Computed values

Crystal  Symmetry  Case  Functional  Remark  Result
Al₂GaInCu₄S₈  Amm2, #38  uniaxially strained by +2% along [100]  DFT-PBEsol  -  atomic volume 19.0 Å^3/atom
GeSi₁₃  Cm, #8  0.5 GPa  GFN1-xTB (tight binding)  doubtful  electron effective mass m* 0.40 m₀
CaSnCl4  C2/m  on the lattice of CaSnBr4  TASK  -  calculated energy gap 4.34 eV
PbBi3Fe3TiO12  R3  -  DFT-PBEsol  -  magnetization M 0.55 μB per atom
HgN₆  P2₁/c, #14  -  PET-OMat-S+D3(BJ) (machine-learned potential)  without LO-TO splitting  highest optical phonon frequency at Γ 2235 cm⁻¹
C36H22Br3N10  P-1  -  MS-PBEl  doubtful: the run may have ended in a false, metastable or unconverged electronic or spin state  calculated energy gap 0.00 eV
Ni₂RhW  P4/mmm, #123  -  r2SCAN+rVV10  -  enthalpy of formation 0.01 eV per atom
Ga2Al2PSb3  P1  P1 order with 42% unlike pairs  DFT-HSE06  -  ρ_calc 4.587 g/cm³; ⟨d_NN⟩ 2.512 Å; unit-cell edge length a 7.307 Å; b-axis lattice constant 7.315 Å; lattice parameter c 8.463 Å
InGa₅N₆  P2/m, #10  -  DFT-r2SCAN  -  ρ_calc 7.582 g/cm³; ⟨d_NN⟩ 2.109 Å; unit-cell edge length a 5.285 Å; b-axis lattice constant 3.041 Å; lattice parameter c 7.460 Å; interaxial angle β in the conventional cell 90.05 °
PbGaPt₂Ca  P4/nmm, #129  -  SCAN  -  atomic volume 20.5 Å^3/atom
Sc₂SSe₂  Immm, #71  -  DFT-r2SCAN  -  unit-cell edge length a 3.737 Å; b-axis lattice constant 5.403 Å; lattice parameter c 11.53 Å; ρ_calc 3.993 g/cm³; ⟨d_NN⟩ 2.633 Å
Mo₂WS₂Se₄  Cm, #8  biaxially strained by -3.6% in the (001) plane  r2SCAN+D3(BJ)  -  atomic volume 18.7 Å^3/atom
Al₂CuNi  P4/mmm, #123  ε_biax = +2% in the (001) plane, all other strains zero  DFT-r2SCAN  -  ⟨d_NN⟩ 2.531 Å; shortest Al–X distance (X in the first shell) 2.511 Å; first-shell Al bond distance (max.) 3.049 Å
Pd2NiSb4  R-3m  -  HSEsol  -  density of states N(E) averaged over approximately E_F ± 0.2 eV 0.433 states/eV per atom
Al₄PtSc₂Ge₂  I4/mmm, #139  -  PET-OMat-S (machine-learned potential)  without LO-TO splitting  highest optical phonon frequency at Γ 346 cm⁻¹
In₄NSb₃  I4̄2m, #121  -  DFT-HSE06  -  atomic volume 28.7 Å^3/atom
BNH₅I  Cmc2₁, #36  -  HSE06+D3  -  calculated smallest valence-to-conduction band gap at the same k-point 5.688 eV; median energy of optical excitations 9.199 eV
RhRuZrMg  P4̄3m, #215  -  DFT-PBEsol  doubtful  energy per atom referenced to the F4̄3m atomic arrangement 5.666 meV per atom
C4H5N3O2  P1  +2% uniaxial strain along [010], other dimensions held  HSE06+BSE  -  ground-state direct-exciton binding energy 2.768 eV; lowest bright exciton energy 2.246 eV
ScBi₂S₄I  C2/m, #12  -  DFT-PBEsol  doubtful  directionally averaged hole effective mass (harmonic mean) 0.433 m₀
Ge4SPoTe2  Fmm2  -  DFT-HSE06  -  calculated smallest valence-to-conduction band gap at the same k-point 0.471 eV
Cu₂AgPTe₄  P1, #1  -  DFT-r2SCAN  -  density of states N(E) averaged over approximately E_F ± 0.4 eV 0.435 states/eV per atom; energy per atom referenced to the I4̄2m atomic arrangement 59.93 meV per atom
In2Ga2BAs5  Cm  +1% uniaxial strain along [100]  AM05  doubtful: the gap is so narrow that the bands may be crossed or inverted  calculated smallest valence-to-conduction band gap at the same k-point 0.141 eV
C₉H₆CrO₃  P2₁/m, #11  3 GPa  r2SCAN+rVV10  -  calculated smallest valence-to-conduction band gap at the same k-point 3.293 eV